Computed values

At the r2SCAN level, SrMg2O3 (Immm) shows a shear modulus G of 76.1 GPa, an elastic modulus of 189 GPa, a negative ratio of transverse to axial strain of 0.24, a density ρ of 4.18 g/cm^3, an inverse volume compressibility of 122 GPa and a universal anisotropy index A^U of 0.78. According to r2SCAN, Cs2PbTa6Cl18 (R-3) has a Ta–Cl nearest-neighbor distance of 2.46 Å, a Pb–Cl nearest-neighbor distance of 2.92 Å and a Cs–Cl nearest-neighbor distance of 3.55 Å. At the r²SCAN+rVV10 level, K5CuAs2 (R-3m) shows a conduction-band density-of-states effective mass of 0.24 mₑ, a Nc at room temperature of 3e+18 per cm³, a splitting between the lowest and second-lowest conduction bands of 1.68 eV, a mh* of 3.8 mₑ, a hole density-of-states effective mass of 13 mₑ and a 300 K effective density of valence-band states NV of 1.2e+21 per cm³. According to r2SCAN, Ba3Al(BO3)3 (R-3) has an electronic band gap at the r2SCAN level without SOC of 5.27 eV. According to HSE06, Sr5Cr3O12F (P21) has a theoretical direct band gap of 2.29 eV. According to r2SCAN, La2Zn2Ga (C2/m) has a lanthanum 5d density of states at the Fermi energy per eV per lanthanum atom of 0.85, a lanthanum 4f density of states at the Fermi energy per eV per lanthanum atom of 0.091, a zinc 3d density of states at the Fermi energy per eV per zinc atom of 0.010, a gallium 4s density of states at the Fermi energy per eV per gallium atom of 0.018 and a gallium 4p density of states at the Fermi energy per eV per gallium atom of 0.31. At the r²SCAN+U level, Na2Cu2B12O21 (C2/c) shows a V/N of 10 Å^3/atom. According to r2SCAN, ScCo4Zn8 (I4/mmm) has a (ρλ)_max (worst transport axis) of 24.6 ×10⁻¹⁶ Ω m² and a spin polarization P of the electric current of 45 %. At the r²SCAN+U level, Ba2NdMoO6 (P-1) shows a per-atom electron population of the occupied Ba(5p) states of 5.9, a normalized first moment of the occupied Ba 5p projected density of states about the VBM of -12.40 eV, a per-atom electron population of the occupied Nd(5d) states of 1.3, a normalized first moment of the occupied Nd 5d projected density of states about the VBM of -3.79 eV, a per-atom electron population of the occupied Mo(4d) states of 3.4 and a normalized first moment of the occupied Mo 4d projected density of states about the VBM of -4.77 eV. At the r2SCAN level, Y3IrB7 (Cmcm) shows a ħω_p (intraband, unscreened) of 2.33 eV, a lowest of the three principal unscreened plasma energies of 2.04 eV, a lowest volume plasmon energy Ep of 18.51 eV, a total solar absorptance of an opaque surface of 55 %, a visible light transmittance of a 10 nm film of 35 % and an energy width ΔE of the hyperbolic window of 0.00 eV. At the r2SCAN level, Sr4OF6 (P42/nmc) shows a conduction-band density-of-states effective mass of 0.56 mₑ, a Nc at room temperature of 1e+19 per cm³, a splitting between the lowest and second-lowest conduction bands of 1.04 eV, a hole density-of-states effective mass of 42 mₑ, a 300 K effective density of valence-band states NV of 6.9e+21 per cm³ and an energy spacing of the two uppermost valence bands of 0.00 eV. According to r2SCAN, FePd5Zn4 (P4/mmm) has an elastic modulus c11 of 214 GPa, an elastic modulus c12 of 101 GPa, an elastic modulus c13 of 149 GPa, an elastic modulus c33 of 192 GPa, an elastic modulus c44 of 87.5 GPa and an elastic modulus c66 of 57.2 GPa. At the r2SCAN level, BaPtCuSb2 (P4/nmm) shows a Cu quadrupolar coupling constant CQ (absolute value) of 2.09 MHz and a highest-frequency Cu NQR line of 1.04 MHz. According to r2SCAN, calcium metaborate (Pbcn) has a principal component of the electric field gradient at the calcium site of -2.30 ×10²¹ V/m², an EFG asymmetry parameter η at the Ca site of 0.24, a Ca quadrupolar coupling constant CQ (absolute value) of 2.27 MHz, a highest-frequency Ca NQR line of 0.484 MHz, a principal component of the electric field gradient at the boron site of 2.58 ×10²¹ V/m² and an EFG asymmetry parameter η at the B site of 0.54. At the r2SCAN level, ScVAl (Imma) shows a total magnetic moment per atom of 0.0 μB per atom. At the r²SCAN+rVV10 level, LaAuSb2 (P4/nmm) shows a per-atom electron population of the occupied Sb(5s) states of 1.6, an occupied Sb 5s band centre relative to EF of -9.27 eV, a per-atom electron population of the occupied Sb(5p) states of 3.4 and an occupied Sb 5p band centre relative to EF of -2.70 eV. According to r2SCAN, LaY3Ni8 (R3m) has a shear modulus G of 46.2 GPa, an elastic modulus of 123 GPa, a negative ratio of transverse to axial strain of 0.33, a density ρ of 7.89 g/cm^3, an inverse volume compressibility of 124 GPa and a universal anisotropy index A^U of 0.21. According to r2SCAN, Sc3PbB (Pm-3m) has an absorption cross section per particle volume (C_abs/V) for a small sphere immersed in water, 400 to 700 nm of 12 μm²/μm³ and an absorption cross section per particle volume (C_abs/V) for a small sphere immersed in water, 700 to 1350 nm of 3.5 μm²/μm³. According to r²SCAN+rVV10, CaYCuTe3 (Cmcm) has a principal component of the electric field gradient at the calcium site of -1.31 ×10²¹ V/m², an EFG asymmetry parameter η at the Ca site of 0.25, a Ca quadrupolar coupling constant CQ (absolute value) of 1.30 MHz, a highest-frequency Ca NQR line of 0.276 MHz, a principal component of the electric field gradient at the yttrium site of 0.91 ×10²¹ V/m² and an EFG asymmetry parameter η at the Y site of 0.89. According to r2SCAN, La6CoGa2 (P-62m) has a lanthanum 5d density of states at the Fermi energy per eV per lanthanum atom of 1.24, a lanthanum 4f density of states at the Fermi energy per eV per lanthanum atom of 0.14, a cobalt 3d density of states at the Fermi energy per eV per cobalt atom of 0.73, a gallium 4s density of states at the Fermi energy per eV per gallium atom of 0.034 and a gallium 4p density of states at the Fermi energy per eV per gallium atom of 0.56. According to r2SCAN, La2NiRhSn4 (Amm2) has an ε2 at 3 eV excluding the intraband (Drude) term of 13 and an ε2 at 5 eV excluding the intraband (Drude) term of 8.9. According to r2SCAN, Mg8In3Sn2 (Cmmm) has a Fermi-level density of states g(EF) in the presence of SOC of 0.24 per eV per atom. At the HSE06 level, Rb2U2ZrS6 (C2/m) shows a theoretical direct band gap of 0.38 eV. At the r2SCAN level, MgZn3O4 (Pmn21) shows a hole effective mass along the a axis of 2.2 mₑ, a hole effective mass along [010] of 2.6 mₑ and an effective mass of holes in the c direction of 3.3 mₑ. At the r²SCAN+rVV10 level, YMnInS3 (Pnma) shows an electron band mass of 2.00 mₑ. According to r2SCAN, SrCu6Sn6 (Immm) has a theoretical bandgap energy of 0.0 eV. At the r2SCAN level, Mg30ZnAlO32 (P4/mmm) shows an Al–O nearest-neighbor distance of 1.87 Å, a Mg–O nearest-neighbor distance of 2.02 Å and a Zn–O nearest-neighbor distance of 2.19 Å. At the r2SCAN level, Sc3Hf2ZrN6 (C2/m) shows a scandium 3d density of states at the Fermi energy per eV per scandium atom of 0.30, a hafnium 5d density of states at the Fermi energy per eV per hafnium atom of 0.35, a zirconium 4d density of states at the Fermi energy per eV per zirconium atom of 0.56 and a nitrogen 2p density of states at the Fermi energy per eV per nitrogen atom of 0.079. According to r2SCAN, the 193Ir Mössbauer spectrum of Y4Ir7Si6 (Im-3m) has a ⟨δ⟩ relative to Ir metal of 0.15 mm/s. According to r²SCAN+rVV10, In3Sb2 (P-3m1) has a density of states at the Fermi energy of 0.33 per eV per atom. At the HSE06 level, AuSe2Br6 (P-1) shows a theoretical direct band gap of 1.02 eV and a theoretical SOC-corrected band gap of 0.83 eV. According to r²SCAN+rVV10 shifted to the HSE06 gap, C23H15BrO (P21) has a n(589 nm) at 46° from c of 1.90, a b-axis refractive index at 589 nm of 2.13 and a refractive index n at 23° from [100] (λ = 589 nm) of 2.39.